First-principles data

According to GGA-PBEsol, Ag self-diffusion along the Σ11 (113)[1-10] symmetric tilt grain boundary in fcc Ag (remark: the same calculation in r2SCAN missed its lab check) has a diffusion activation energy along [1$\bar{1}$0], including any defect formation of 1.12 eV and a diffusion activation energy along [33$\bar{2}$], including any defect formation of 1.55 eV.

According to r²SCAN, an O atom (bonded to 1 In, 1 Ga and 1 Zn; 2.02 Å from the defect) at an O vacancy (charge +2; the missing O was bonded to 1 In, 1 Ga and 2 Zn; nearest metals Zn at 2.0 Å, Zn at 2.3 Å, In at 2.6 Å, Ga at 2.6 Å and In at 3.3 Å) in amorphous In-Ga-Zn oxide (In:Ga:Zn = 3:1:2) (remark: not checked against measurements; a learned potential made the glass; without the cell's charged background, about 0.2 eV higher per unit of positive charge; with the core hole its sign may differ) has an O 1s binding energy shift in the initial-state approximation, relative to the O mean in the pristine film of 0.29 eV and an initial-state O 1s core-level shift (CLS) from the same atom's binding energy in the pristine structure of 0.42 eV.

According to GGA-PBEsol, SrTiO$_{3}$ crystallized in a perovskite lattice ((001) film at +1% biaxial strain, space group Ima2, pseudocubic axes a ≤ b) (remark: not checked against measurements) has a lattice constant a of 3.932 Å, a length of lattice vector b of 3.932 Å, a length of lattice vector c of 3.857 Å, a V/f.u. of 59.63 Å³ and a mean angle subtended at a shared anion by adjacent octahedral cations of 169.4 deg.

According to PBE0-D3(BJ)//ωB97X-D3(BJ), gaseous EtCOOH (name: propionic acid) has a first vertical ionization energy of 10.49 eV and an adiabatic IE of 10.06 eV.

At the RPBE//rev-vdW-DF2 level, the reaction SiClI3* → SiClI2* + I* on Si-terminated ZrSi2(021) (axes c < a < b) (remark: the path may rise further; only an estimate, as no saddle converged; the reactant is unbound in this method, so this means little; the top lies below the separated reactants or products) shows an E$_{TS}$ − E$_{IS}$, with the adsorbed reactant as initial state of -0.38 eV.

According to optB88-vdW//rev-vdW-DF2, the reaction W(OH)Cl4* → WCl4* + OH* on Si-terminated tetragonal WSi2(112) (remark: the same calculation in rev-vdW-DF2 missed its lab check; the surface itself rearranges; a reactant or product has no intact minimum) has an E$_{TS}$ − E$_{IS}$, with the adsorbed reactant as initial state of 0.36 eV.

At the LAK on r²SCAN geometries level, a Ga atom (bonded to 5 O; 3.90 Å from the defect) at interstitial H (charge -1; as a hydroxyl; nearest metals Ga at 2.3 Å, Ga at 2.5 Å, Ga at 2.6 Å, Ga at 2.9 Å and Ga at 3.2 Å) in amorphous Ga$_{2}$O$_{3}$ (a-Ga$_{2}$O$_{3}$) (remark: such values missed their lab check; a learned potential made the glass; metals trap two of the electrons, and in HSE06 such forms are almost never as stable as charge +1; includes a lasting rearrangement of the glass) shows a ⁷¹Ga quadrupole coupling constant (C_Q) of -13.8 MHz.

According to PBE0-D3(BJ)//ωB97X-D3(BJ), the gas-phase dissociative electron attachment e⁻ + ZnH(vinyl) → ZnH + C2H3⁻ (remark: not checked against measurements) has a 0 K thermochemical threshold energy of 2.79 eV.

At the rev-vdW-DF2//r²SCAN+rVV10 level, butylphosphonic acid adsorbed on Si(100) (2×1) reconstructed surface with every dimer atom capped by one H (1.18 nm² cell) (remark: not checked against measurements) shows a molecular ΔE$_{ads}$ (negative for binding) of -0.65 eV.

According to PBE0-D3(BJ) on r²SCAN+rVV10 geometries, the reaction Si-CH3 + NH3 → Si-NH2 + CH4 of one molecule with one Si-CH3 bond in Si$_{36}$N$_{22}$C$_{28}$H$_{54}$ model of a-SiCN:H at 39 at% H (at one 1.87 Å bond picked for a low transition state, with the attacked Si bonded to 2 N and 2 C, and the leaving C to 3 H and 1 Si at angles of 109°, 110° and 114° to the bond) (remark: the same calculation in r2SCAN+rVV10 missed its lab check on reaction energies; the glass is a bond-switching model) has a ΔE$_{r}$ (free gas + empty glass → reacted glass + free gaseous byproduct, < 0 if favorable) of -0.81 eV.

According to a collision-limit estimate on ωB97M(2)//PBE0-D3(BJ), the gas-phase reaction Mo(CO)5(py) → Mo(CO)5 + pyridine (py: pyridine) (remark: not checked against measurements) has a log10 k$_{∞}$ (s⁻¹), upper bound, 200 °C of 2.6, a log10 k$_{∞}$ (s⁻¹), upper bound, 300 °C of 5.4 and a log10 k$_{∞}$ (s⁻¹), upper bound, 400 °C of 7.4.

According to PBE0-D3(BJ)//ωB97X-D3(BJ), the gas-phase dissociation Ir(MeCp)(chd) → Ir(chd) + MeCp (chd: 1,3-cyclohexadiene) (remark: not checked against measurements) has an energy required to break the bond at T = 0 K of 5.44 eV.

At the r²SCAN level, Pca2₁ ZrO$_{2}$ with 6.25% Al on cation sites, compensated by vacancies on 1.56% of O sites (clamped to the polar phase's (001) plane at +3% biaxial strain, in its own lowest orientation, one quasi-random Zr30Al2O63 cell) (remark: not checked against measurements) shows a minimum pseudocubic lattice parameter of 4.971 Å, an intermediate pseudocubic lattice parameter of 5.206 Å and a pseudocubic long-axis length of 5.434 Å.

At the DD-RSH-CAM level, scandium-site barium in ScAl$_{7}$N$_{8}$ in Cm, no. 8 (an ordered alloy) (remark: this charge state isn't settled) shows a shortest Ba–N bond length, q = +3 of 2.33 Å and a Δr(Ba) from the lattice site, q = +3 of 0.04 Å.

According to B3LYP-D4/C-PCM, the transition state in the aqueous oxidation of the Si-Ge bond of Si(GeH3)3-GeH3 (a cluster model of SiGe) by peracetic acid (3 further explicit waters, etchant at 1 mol/L, one-step oxidation; at this point: Si-O forms, Ge-O forms, Si-Ge breaks, O-O breaks and H transfer) has an internuclear distance of the scissile Si–Ge bond to the leaving group of 2.496 Å, an imaginary-mode frequency ν$_{i}$ (magnitude) of 479 cm⁻¹, a silicon–oxygen separation along the forming bond of 1.844 Å and an angle between the forming bond and the leaving-group bond of 71 deg.

According to r²SCAN+rVV10, the reaction SiH3Cl(g) → SiH2Cl* + H* (dissociative adsorption; SiH2Cl goes to the Ge atom and H to the Si atom) at the two atoms of one dimer (bare Si and bare Ge) on 2×1-reconstructed Si(001), otherwise H-terminated (2.36 nm² cell) has a d(Si–Ge) at the TS (bond formed) of 2.65 Å, a d(H–Si) at the TS (bond formed) of 1.58 Å, a d(Si–H) at the TS (bond cleaved) of 1.76 Å and a lower bound on the TS imaginary frequency of 104 cm⁻¹.

According to HSE06-D3(BJ)//r²SCAN+rVV10, the reaction Ni(HCOO)* + Cl* + HCOOH(g) → Ni(HCOO)2* + HCl(g) at a top Ni atom (originally bonded to 5 Cl) on NiCl2(10-14) (1.44 nm² cell) (remark: not checked against measurements) has a reaction energy of the ligand uptake step of 0.46 eV.

According to r²SCAN+rVV10, an inhibitor layer of butylphosphonic acid (bound by BuPO3H2 + OH* → PC4H10O3* + H2O) on W native oxide, modeled as a-WO$_{3}$ with 4.1 OH/nm² (1.46 nm² cell) (remark: this method missed its lab check on layers' densities and losses; one patch of a glass that a learned potential made) has a ΔE$_{rxn}$ per added molecule, 0 → 0.7 nm⁻² of -1.20 eV.

According to rev-vdW-DF2, the band of the C-H stretch of CH3 bonded to N (the 3rd highest in wavenumber of 4 such; one mode per cell) at the reacting site after the step N-H* + Hf(NEtMe)4 → N-Hf(NEtMe)3* + HNEtMe on β-Si$_{3}$N$_{4}$(0001) with NH$_{2}$ and NH coverages of 6.0 and 6.0 nm⁻² (1.5 nm² cell) (remark: such values missed their lab check in r2SCAN+rVV10; the product may have lower forms) has a vibrational frequency in the harmonic approximation of 2903 cm⁻¹.

At the r²SCAN+rVV10 level, a full inhibitor layer of butanethiol (bound by BuSH → C4H9S* + ½ H2) on clean copper (111) surface (1.48 nm² cell, 6.1 molecules per nm²) (remark: this method missed its lab check on layers' densities and losses) shows an average reaction energy per molecule of -1.55 eV and a reaction energy for re-adsorption of the most weakly bound molecule of -1.77 eV.

At the r²SCAN level, 6.25 cat.% Y-doped tetragonal HfO$_{2}$ (P42/nmc) with 1.56% compensating plus 1.56% uncompensated vacancies on the O sites (stress-free, one quasi-random Hf30Y2O62 cell) (remark: not checked against measurements; the tetragonal cell is distorted, and is tetragonal only on average) shows an ε$_{∞}$ (mean) of 4.80.

According to GGA-PBEsol, perovskite KNbO3 ((001) film at -1% biaxial strain, space group Cm, pseudocubic axes a ≤ b, single domain at 0 K and fixed strain) (remark: the same calculation in r2SCAN+rVV10 missed its lab check; functionals give different space groups; the cell is polar, so this may be a frozen ferroelectric's response; r2SCAN+rVV10 missed a lab check of how strain shifts anatase's soft mode) has an induced out-of-plane polarisation at a field of 1 MV/cm, in the softer sense of 1.90 μC cm⁻² and an energy-storage density W at 1 MV/cm normal to the film in the softer sense of 0.96 J/cm³.

According to HSE06 + transition-state theory with r²SCAN prefactors, interstitial H in amorphous In-Ga oxide (In:Ga = 1:5) (180-atom sample no. 2) (remark: a learned potential made the glass; the activation energy is too high, to judge by measurements) has a log D (base 10, D in cm²/s) at 100 °C with E$_{F}$ pinned at the CBM and trapping in the -1 charge state of -19.3, a log D (base 10, D in cm²/s) at 200 °C with E$_{F}$ pinned at the CBM and trapping in the -1 charge state of -15.7, a log D (base 10, D in cm²/s) at 300 °C with E$_{F}$ pinned at the CBM and trapping in the -1 charge state of -13.4 and a log D (base 10, D in cm²/s) at 400 °C with E$_{F}$ pinned at the CBM and trapping in the -1 charge state of -11.8.

According to HSE, copper at an interstitial site in α-quartz silica (net spin 0 μB at charge +1 and 1 μB at charge 0) (remark: one charge is never the lowest (negative U); one vibration describes it poorly; such values missed their lab check) has a Huang–Rhys factor in charge state +1, starting from the geometry of charge state 0 of 130, a ħΩ (charge +1, +1/0 configuration coordinate) of 19 meV, a ħΩ (charge 0, +1/0 configuration coordinate) of 17 meV and a full width at half maximum of the emission band at 0 K for hole capture at charge 0 of 0.63 eV.

According to B2GP-PLYP-D3(BJ)//ωB97X-D3(BJ), gaseous ZnEt2(NH3) (name: amminediethylzinc) (remark: not checked against measurements; more diffuse functions might bind the anion more; the ion is at best metastable; a dipole-bound anion wouldn't show in this basis) has an adiabatic electron affinity (anion is a weakly bound complex of fragments) of -0.59 eV.

At the transition-state theory on r²SCAN+rVV10 level, one N2 molecule in carbon-bridged OSG (SiCOH) with bridging CH$_{2}$:O = 1:3 (model Si$_{32}$C$_{16}$O$_{48}$H$_{32}$) (at one cell's bottleneck, in a ring of 12 Si, 3 C and 9 O atoms, centred 1.72 Å from the nearest atom of the undisturbed glass, closest contact N to H 2.23 Å) (remark: not checked against measurements; the glass is a bond-switching model; uncertain by an order of magnitude or more; a real film may be far more permeable) shows a decadic logarithm of the gas permeability coefficient in mol·m⁻¹·s⁻¹·Pa⁻¹ for that cell at infinite dilution and 25 °C of -18.6, a decadic logarithm of the gas permeability coefficient in mol·m⁻¹·s⁻¹·Pa⁻¹ for that cell at infinite dilution and 200 °C of -17.0 and a decadic logarithm of the gas permeability coefficient in mol·m⁻¹·s⁻¹·Pa⁻¹ for that cell at infinite dilution and 400 °C of -16.1.

At the LAK on r²SCAN geometries level, an O atom (bonded to 1 In, 1 Ga and 2 Zn; to 1 In, 1 Ga and 1 Zn without the defect; 3.95 Å from the defect) at an O vacancy (charge +2; the missing O was bonded to 1 In and 3 Zn; nearest metals Zn at 2.1 Å, In at 2.2 Å, Zn at 2.7 Å, Zn at 2.8 Å and Ga at 3.3 Å) in low-density amorphous InGaZnO$_{4}$ (5.53 g/cm³) (remark: such values missed their lab check; a learned potential made the glass) shows a ¹⁷O QCC (C_Q) of -2.48 MHz.

At the HSE06 on r²SCAN+rVV10 geometries level, wurtzite BN, 180° domain wall, (10$\bar{1}$0) wall plane (the zigzag inversion boundary IDB*, at +2% biaxial strain across the polar axis) (remark: not checked against measurements; small changes of the gap are unreliable) shows a calculated band gap (of a single domain, on the supercell's k-mesh) of 6.82 eV, a calculated band gap (with the walls, on the supercell's k-mesh) of 6.74 eV, a valence band maximum referenced to the monodomain VBM of 0.00 eV and a conduction band minimum relative to that of a single domain of -0.08 eV.

According to HSE06 on r²SCAN geometries, an O atom (of a hydroxyl; neighbours Zn at 2.05 Å (which has 4 O), In at 2.21 Å (5 O), Zn at 2.21 Å (5 O); H at 0.986 Å; 0.99 Å from the defect) at interstitial H (charge -1; as a hydroxyl; nearest metals Zn at 2.5 Å, In at 2.7 Å, In at 2.8 Å, Ga at 2.9 Å and Zn at 2.9 Å) in amorphous indium gallium zinc oxide with an atomic ratio of In:Ga:Zn = 2:2:1 (remark: such values missed their lab check; a learned potential made the glass; it may ionize in a larger cell; metals trap two of the electrons, and in HSE06 such forms are almost never as stable as charge +1; includes a lasting rearrangement of the glass) has a ¹⁷O QCC (C_Q) of -5.51 MHz and an EFG tensor asymmetry of 0.73.

At the r²SCAN on HSE06 geometries level, a vacancy of O next to interstitial H in HfZrO4 in Pc (polar orthorhombic phase, Hf and Zr in alternate (001) planes, charge -2, spin 1/2, on the O site with 1 Hf and 2 Zr at a mean 2.11 Å, about C1 symmetry) shows a spin population summed over all H atoms of 0.11 electrons, a spin population summed over all Hf atoms of 0.03 electrons, a spin population summed over all O atoms of 0.21 electrons and a spin population summed over all Zr atoms of 0.65 electrons.

According to B2GP-PLYP-D3(BJ)//ωB97X-D3(BJ), the gas-phase dissociative electron attachment e⁻ + Te(OH)(OiPr) → Te(OiPr) + OH⁻ (remark: not checked against measurements) has a 0 K thermochemical threshold energy of 1.07 eV.

According to RPBE//rev-vdW-DF2, *Nb(CO)$_{4}$ → *Nb(CO)$_{3}$ + *CO on the Si-terminated (10$\bar{1}$2) facet of NbSi$_{2}$ (remark: this method puts whole depositions too far uphill; the surface itself rearranges) has a ΔE of reaction with adsorbates at infinite separation of -0.79 eV.